{"compound": "a-SiO2 with OH coverage of 4.1 nm⁻²", "system": "N atom (in a molecule with no bond to the surface; bonded to 2 C and Zr; accepting an H bond from O; one of 4 alike) of intact adsorbed Zr(NEtMe)4, surface coverage 0.69 nm⁻²", "method": "PBEsol ΔSCF on r2SCAN+rVV10 geometries", "remark": "not checked against measurements; one small patch, and a learned potential made the glass; the surface is metastable, as it has a lower form; at best metastable, as a reacted form is lower", "ΔEB(N 1s) relative to N bound to 2 C and Zr in TEMAZr vapor [eV]": 0.72}
{"compound": "β-trisilicon tetranitride", "system": "As_Si, charge +1, atom: N with 2 Si at 1.76 Å and 1 As at 1.78 Å, 1.8 Å from the defect", "method": "r2SCAN ΔSCF", "remark": "such values missed their lab check", "N 1s BE shift referenced to the same crystallographic site in the pristine host [eV]": 1.31, "N 1s core-level binding energy shift relative to the average over N sites in the perfect crystal [eV]": 1.41, "initial-state contribution to the N 1s core-level shift relative to the same site in the perfect crystal [eV]": 1.57, "final-state contribution to the N 1s core-level shift relative to the same site in the perfect crystal [eV]": -0.26}